Computed values

SevenNet-0 (machine-learned potential) gives PdNiGeSi [Pmc21] (remark: doubtful: it relaxed to a cell whose proportions differ from the given one's by over 8%) a lowest zone-center optical phonon frequency (negative if imaginary) of 83.24 cm-1.
GGA-PBEsol gives LaAgIn3 [I4mm] a lowest zone-center optical phonon frequency (negative if imaginary) of 44.24 cm-1, a phonon-limited in-plane resistivity ρ_ab at 300 K of 19.21 uOhm cm, a phonon-limited electrical resistivity ρ_c at 300 K of 77.61 uOhm cm, an electron-phonon mass enhancement parameter λ of 0.258 and an electronic mean free path at T = 300 K of 13.24 nm.
DFT-LDA gives C3IN [P2_1/m] a lowest zone-center optical phonon frequency (negative if imaginary) of 29.56 cm-1.
PET-MAD-S 1.6 (machine-learned potential) gives ordered Sr0.75Ca0.25Br2 [I4/mmm] (-1.5% strain applied along the [001] axis) a lowest zone-center optical phonon frequency (negative if imaginary) of 13.33 cm-1.
PET-OMAD-S (machine-learned potential) predicts that In4NP3 [R3m] (under biaxial strain of +3% in the (0001) plane, other dimensions fixed) has a lowest zone-center optical phonon frequency (negative if imaginary) of 43.44 cm-1.
r²SCAN gives HfSi5C6 [R3] ((0001) biaxial strain, ε = -3%) a lowest zone-center optical phonon frequency (negative if imaginary) of 139.0 cm-1, a direction-averaged optical dielectric constant of 7.879, a mean long-wavelength refractive index of 2.807 and a double refraction (n_e − n_o) of 0.083.
HSE gives La2PtPdP2 [P-6m2] (under biaxial strain of +2% in the (0001) plane, other dimensions fixed) a lowest zone-center optical phonon frequency (negative if imaginary) of 68.41 cm-1.
GGA-PBEsol gives ZnMg3S3Se [R3m] ((11-20) biaxial strain, ε = +1%) a lowest zone-center optical phonon frequency (negative if imaginary) of 39.88 cm-1, a direction-averaged optical dielectric constant of 4.789 and a mean long-wavelength refractive index of 2.188.
PET-OMAD-S (machine-learned potential) gives NbZn2Ag [P4/mmm] a lowest zone-center optical phonon frequency (negative if imaginary) of 97.78 cm-1.
HSE predicts that Y3Co2Ga [P4/mmm] ((001) biaxial strain, ε = -0.75%) has a lowest zone-center optical phonon frequency (negative if imaginary) of 85.64 cm-1.
SevenNet-0 (machine-learned potential) predicts that Ca2AlTaO6 [R-3] has a lowest zone-center optical phonon frequency (negative if imaginary) of 25.89 cm-1.
GGA-PBEsol predicts that In3BN3P [P3m1] ((11-20) biaxial strain, ε = +1%) has a lowest zone-center optical phonon frequency (negative if imaginary) of 58.22 cm-1.
r²SCAN predicts that LaAgMgCd4 [P4/mmm] has a lowest zone-center optical phonon frequency (negative if imaginary) of 22.69 cm-1.
GGA-PBEsol predicts that TaNb2N [Cmmm] (at the lattice parameters of TaCr2N) has a lowest zone-center optical phonon frequency (negative if imaginary) of 170.7 cm-1.
GGA-PBEsol predicts that molybdenum dinitride [P6_3/mmc] (+2.4% strain applied along the [11-20] axis) has a lowest zone-center optical phonon frequency (negative if imaginary) of 159.5 cm-1, an average κ_L at 300 K of 115.9 W m⁻¹ K⁻¹, a lattice thermal conductivity κ_⊥ (normal to c) at 300 K of 114.7 W m⁻¹ K⁻¹, a c-axis phonon thermal conductivity κ_ph at T = 300 K of 118.3 W m⁻¹ K⁻¹ and a directionally averaged lattice thermal conductivity at 300 K without isotope scattering of 159.4 W m⁻¹ K⁻¹.
r²SCAN gives Sc2NbVO7 [Cm] a lowest zone-center optical phonon frequency (negative if imaginary) of 89.78 cm-1.